Task: estimate the r²SCAN, for the best-conducting or the mean polarisation result for HfTi3N4 (space group Cmmm).
Answer: lowest plasmon energy for the most conductive or the average polarisation 2.82 eV

Q: What does a fit to the RPA's screening (on r²SCAN's bands) give for α-GeS?
A: The range-separation parameter of the model dielectric function is 1.25 Å⁻¹.

Task: estimate the DFT (r2SCAN) result for antiperovskite Er3TlC.
Answer: mean free path above which phonons carry half of the heat at 300 K (Boltzmann transport, r²SCAN) 10.1 nm and relative weight of four-phonon processes in the scattering of heat-conducting phonons at 300 K (r2SCAN Boltzmann transport) 11.3 %

Experiment gives BeSe (F-43m) a smallest direct gap of 5.5 eV (zincblende, direct gap at zone centre).
Q: What does hybrid DFT (HSE06) give for zinc-blende BeSe?
A: The calculated direct gap E_g^dir is 5.38 eV.

Task: estimate the DFT (r2SCAN) result for the (110) surface of Ti2Si (space group I4/mcm).
Answer: surface energy σ 2.7 J/m2

Task: estimate the DFT (r2SCAN) result for half-Heusler TiCoSb.
Answer: ρ 7.57 g/cc, energy above the lowest-energy combination of other phases -280 meV per atom and E_coh 4.64 eV atom⁻¹

Task: estimate the r²SCAN+rVV10 result for Cu2Ga2Te3S (space group C2).
Answer: magnetization M 0.0 μB/atom

Q: What does r²SCAN+rVV10 give for the potassium zinc selenide K2ZnSe2 (space group #72)?
A: The phononic thermal conductivity κ_ph parallel to the crystallographic a axis at 300 K from the BTE at the r2SCAN level is 1.25 W m-1 K-1, the lattice thermal conductivity along the b axis at 300 K (BTE, r2SCAN) is 1.00 W m-1 K-1, the lattice thermal conductivity κ_L in the c direction at 300 K from the phonon BTE with the r2SCAN functional is 1.94 W m-1 K-1, the mean free path above which phonons carry half of the heat at 300 K (Boltzmann transport, r²SCAN) is 16.8 nm, the direction-averaged phonon thermal conductivity of the isotopically pure crystal at 300 K from the Boltzmann transport equation with r2SCAN is 1.41 W m-1 K-1 and the relative weight of four-phonon processes in the scattering of heat-conducting phonons at 300 K (r2SCAN Boltzmann transport) is 10.0 %.

Q: What does DFT (r2SCAN) give for Sc6MgIr5 intermetallic (space group #71)?
A: The attenuation length at a wavelength of 30.4 nm from time-dependent DFT is 7.9 nm, the attenuation length at a wavelength of 58.4 nm from time-dependent DFT is 11.0 nm, the 30.4 nm reflectivity calculated with time-dependent DFT is 3.59 %, the 58.4 nm reflectivity calculated with time-dependent DFT is 7.6 % and the attenuation length at λ = 30.4 nm normalized to its value at λ = 58.4 nm is 0.72.

Task: estimate the G0W0 from r²SCAN result for calcite-type LuBO3.
Answer: hole Fermi-surface complexity factor from one-shot GW 5.0, single-shot GW effective mass of holes in the lightest direction 1.36 m_e, one-shot GW effective mass of holes in the heaviest direction 3.86 m_e, assured Fermi surface complexity factor for holes from G0W0 5.0 and assured hole density-of-states effective mass (G0W0) 4.51 m_e

Q: What does DFT (r2SCAN) give for the manganese palladium indium antimonide Mn2Pd4InSb (space group #123)?
A: The average volume per atom is 16 Å³ per atom.

Task: estimate the DFT (r2SCAN) result for CuInTeS (space group #9).
Answer: E_form -0.5 eV atom⁻¹

Q: What does a photodiode's simulation (drift-diffusion, with HSE06's gap and AMSET on r²SCAN's bands) give for Zn2AlO2N (space group #29) (wavelength: 405, thickness: 400, diameter: 20, bias: 0.8, gap: HSE06, bands: semilocal) (remark: for evenly absorbed light, since the calculation absorbs none)?
A: The photodiode cut-off frequency is 15.91 GHz and the saturation current density J_sat is 4302.7 A/cm².

Q: What does DFT (r2SCAN) give for trirutile ZnSb2O6?
A: The magnetization M is 0.0 μB/atom.

Q: What does DD-RSH-CAM give for the holmium scandium oxide Ho3ScO6 (space group #148) (remark: 4f levels left out)?
A: The calculated minimum direct energy gap less the fundamental gap with the dielectric-dependent range-separated hybrid DD-RSH-CAM is 0.01 eV.

Q: What does DFT (r2SCAN) give for MgPd2In4 intermetallic (space group #123)?
A: The shear modulus G is 28 GPa and the Young's modulus is 77 GPa.